Simulation summary

| crystal | symmetry | system | theory | remark | result |
|---|---|---|---|---|---|
| TaSi2 | P6222 | B migration by the interstitial mechanism | RPBE on rescaled r²SCAN geometries | not checked against measurements | migration barrier for 3D diffusion without ZPE correction 1.93 eV; ZPE-corrected 3D migration barrier (ZPE from r2SCAN) 1.91 eV |
| CoSi | P213 | He migration by the interstitial mechanism | r²SCAN | not checked against measurements | migration barrier for 3D diffusion without ZPE correction 0.27 eV; 3D migration energy barrier E_m with zero-point correction 0.25 eV |